Computed values

r²SCAN+rVV10 predicts that orthorhombic SiS2 (Ibam, No. 72) has a lattice thermal conductivity along a at 300 K by the Boltzmann equation in r2SCAN of 1.07 W/(m K), a lattice thermal conductivity along b at 300 K by the Boltzmann equation in r2SCAN of 1.21 W/(m K), a lattice thermal conductivity along c at 300 K by the Boltzmann equation in r2SCAN of 35.25 W/(m K), a free path beyond which half of the heat is carried at 300 K by the Boltzmann equation in r2SCAN of 29.3 nm, a mean lattice thermal conductivity with one isotope of each element at 300 K by the Boltzmann equation in r2SCAN of 12.73 W/(m K) and a share of the heat-carrying phonons' scattering that is by four-phonon collisions at 300 K by the Boltzmann equation in r2SCAN of 20.4 %. r2SCAN meta-GGA predicts that CuInSiS4 (I-4) has a lattice thermal conductivity along a at 300 K by the Boltzmann equation in r2SCAN of 6.94 W/(m K), a lattice thermal conductivity along b at 300 K by the Boltzmann equation in r2SCAN of 6.94 W/(m K), a lattice thermal conductivity along c at 300 K by the Boltzmann equation in r2SCAN of 9.65 W/(m K), a free path beyond which half of the heat is carried at 300 K by the Boltzmann equation in r2SCAN of 158.6 nm, a mean lattice thermal conductivity with one isotope of each element at 300 K by the Boltzmann equation in r2SCAN of 7.89 W/(m K) and a share of the heat-carrying phonons' scattering that is by four-phonon collisions at 300 K by the Boltzmann equation in r2SCAN of 15.4 %. r²SCAN+rVV10 predicts that CaAs2P (P-1, No. 2) (remark: without scattering by electrons) has a lattice thermal conductivity along a at 300 K by the Boltzmann equation in r2SCAN of 2.82 W/(m K), a lattice thermal conductivity along b at 300 K by the Boltzmann equation in r2SCAN of 3.38 W/(m K), a lattice thermal conductivity along c at 300 K by the Boltzmann equation in r2SCAN of 4.66 W/(m K), a mean lattice thermal conductivity with one isotope of each element at 300 K by the Boltzmann equation in r2SCAN of 3.52 W/(m K) and a lattice thermal conductivity in its best direction at 300 K by the Boltzmann equation in r2SCAN of 4.72 W/(m K). r²SCAN+rVV10 gives Cu2BeGeTe4 (I-4, No. 82) a lattice thermal conductivity along a at 300 K by the Boltzmann equation in r2SCAN of 12.97 W/(m K), a lattice thermal conductivity along b at 300 K by the Boltzmann equation in r2SCAN of 12.97 W/(m K), a lattice thermal conductivity along c at 300 K by the Boltzmann equation in r2SCAN of 12.02 W/(m K), a free path beyond which half of the heat is carried at 300 K by the Boltzmann equation in r2SCAN of 177.9 nm, a mean lattice thermal conductivity with one isotope of each element at 300 K by the Boltzmann equation in r2SCAN of 13.05 W/(m K) and a share of the heat-carrying phonons' scattering that is by four-phonon collisions at 300 K by the Boltzmann equation in r2SCAN of 13.0 %. r2SCAN meta-GGA gives rocksalt MgSe a lattice thermal conductivity along a at 300 K by the Boltzmann equation in r2SCAN of 10.79 W/(m K), a lattice thermal conductivity along b at 300 K by the Boltzmann equation in r2SCAN of 10.79 W/(m K), a lattice thermal conductivity along c at 300 K by the Boltzmann equation in r2SCAN of 10.79 W/(m K), a free path beyond which half of the heat is carried at 300 K by the Boltzmann equation in r2SCAN of 87.7 nm, a mean lattice thermal conductivity with one isotope of each element at 300 K by the Boltzmann equation in r2SCAN of 11.15 W/(m K) and a share of the heat-carrying phonons' scattering that is by four-phonon collisions at 300 K by the Boltzmann equation in r2SCAN of 20.0 %. r2SCAN meta-GGA predicts that BiPdSbO6 (P312, No. 149) has a lattice thermal conductivity along a at 300 K by the Boltzmann equation in r2SCAN of 7.67 W/(m K), a lattice thermal conductivity along b at 300 K by the Boltzmann equation in r2SCAN of 7.67 W/(m K), a lattice thermal conductivity along c at 300 K by the Boltzmann equation in r2SCAN of 5.86 W/(m K), a free path beyond which half of the heat is carried at 300 K by the Boltzmann equation in r2SCAN of 26.9 nm, a mean lattice thermal conductivity with one isotope of each element at 300 K by the Boltzmann equation in r2SCAN of 7.10 W/(m K) and a share of the heat-carrying phonons' scattering that is by four-phonon collisions at 300 K by the Boltzmann equation in r2SCAN of 7.6 %. r2SCAN meta-GGA gives GaSbO4 (P21/c, No. 14) a lattice thermal conductivity along a at 300 K by the Boltzmann equation in r2SCAN of 18.68 W/(m K), a lattice thermal conductivity along b at 300 K by the Boltzmann equation in r2SCAN of 16.67 W/(m K), a lattice thermal conductivity along c at 300 K by the Boltzmann equation in r2SCAN of 21.26 W/(m K), a free path beyond which half of the heat is carried at 300 K by the Boltzmann equation in r2SCAN of 45.5 nm, a mean lattice thermal conductivity with one isotope of each element at 300 K by the Boltzmann equation in r2SCAN of 20.17 W/(m K) and a share of the heat-carrying phonons' scattering that is by four-phonon collisions at 300 K by the Boltzmann equation in r2SCAN of 4.6 %. r²SCAN+rVV10 gives zincblende MgS a lattice thermal conductivity along a at 300 K by the Boltzmann equation in r2SCAN of 41.97 W/(m K), a lattice thermal conductivity along b at 300 K by the Boltzmann equation in r2SCAN of 41.97 W/(m K), a lattice thermal conductivity along c at 300 K by the Boltzmann equation in r2SCAN of 41.97 W/(m K), a free path beyond which half of the heat is carried at 300 K by the Boltzmann equation in r2SCAN of 61.9 nm, a mean lattice thermal conductivity with one isotope of each element at 300 K by the Boltzmann equation in r2SCAN of 44.35 W/(m K) and a share of the heat-carrying phonons' scattering that is by four-phonon collisions at 300 K by the Boltzmann equation in r2SCAN of 11.9 %.